Computed values

In36TcTe18Se17 (P3m1) by r2SCAN meta-GGA (remark: the magnetic order is undecided) -> magnetic moment per atom 0.04 μ_B/atom
cubic Sn₈Ga₇Pt₈Te (F-43m, No. 216) by r2SCAN meta-GGA -> magnetic moment per atom 0.00 μ_B/atom
rhombohedral Al₂AgY (R-3m, No. 166) by r2SCAN meta-GGA -> magnetic moment per atom 0.00 μ_B/atom
zinc-blende AlAs by r2SCAN meta-GGA -> magnetic moment per atom 0.00 μ_B/atom
orthorhombic Sn₂NiPr (Cmcm, No. 63) by r2SCAN meta-GGA (remark: 4f moments left out) -> magnetic moment per atom 0.00 μ_B/atom
CaMg15B144N16 (R3m) by r2SCAN meta-GGA -> magnetic moment per atom 0.00 μ_B/atom
PbMgO3 (R3c) by HSE06 hybrid DFT -> magnetic moment per atom 0.00 μ_B/atom
monoclinic Nb₄Co₂S₁₃ (C2/m, No. 12) by r²SCAN+rVV10 -> magnetic moment per atom 0.00 μ_B/atom
TlSbTe2 (R-3m) by r²SCANh -> magnetic moment per atom 0.00 μ_B/atom
hexagonal Mn₂GeC (P6₃/mmc, No. 194) by r²SCAN+rVV10 -> magnetic moment per atom 0.00 μ_B/atom
monoclinic BiPbPt (P2/m, No. 10) by r2SCAN meta-GGA -> magnetic moment per atom 0.00 μ_B/atom
ZrNbSn (I4/mmm) by DFT (PBEsol) -> magnetic moment per atom 0.00 μ_B/atom
Mg3SeS2 (P-3m1) by HSE06 hybrid DFT -> magnetic moment per atom 0.00 μ_B/atom
NbFeBe (Imma) by DFT (PBEsol) -> magnetic moment per atom 0.00 μ_B/atom
orthorhombic Hg₂PdK₃ (Immm, No. 71) by r2SCAN meta-GGA -> magnetic moment per atom 0.00 μ_B/atom
triclinic V₄Ag₃O₁₂ (P1, No. 1) by r²SCAN+U -> magnetic moment per atom 0.00 μ_B/atom
monoclinic Zr₇N₈ (C2/m, No. 12) by r²SCAN+rVV10 -> magnetic moment per atom 0.00 μ_B/atom
cubic Nd₈Ag₇NaCs₁₆Br₄₈ (Fm-3m, No. 225) by HSEsol (remark: 4f moments left out) -> magnetic moment per atom 0.00 μ_B/atom
Li2NbO3 (Immm) by r2SCAN meta-GGA -> magnetic moment per atom 0.00 μ_B/atom
AlB2-type NbB2 (P6/mmm) by r2SCAN meta-GGA -> magnetic moment per atom 0.00 μ_B/atom
orthorhombic CoCs₂SiO₄ (Cmc2₁, No. 36) by HSE06 hybrid DFT -> magnetic moment per atom 0.00 μ_B/atom
tetragonal ZrNd₄N₅ (I4, No. 79) by r2SCAN meta-GGA (remark: 4f moments left out) -> magnetic moment per atom 0.00 μ_B/atom
La2(CN2)3 (C2/m) by r2SCAN meta-GGA -> magnetic moment per atom 0.00 μ_B/atom
tetragonal Mo₁₆CoMg₇O₃₂ (I-42m, No. 121) by r²SCAN+U -> magnetic moment per atom 0.05 μ_B/atom